Simulation summary

Crystal; System; Theory; Remark; Forward reaction barrier [eV]
regular O site near the interface between amorphous InGa3Zn2O8 and amorphous HfO2 on top of it; 2.0 Å into the amorphous HfO2 from interface 1, total charge +1, reaction: O-H → H on another O, sought towards the channel's middle; HISS; "one path at one site in one model; the reactants have a lower arrangement; not checked against measurements"; 0.39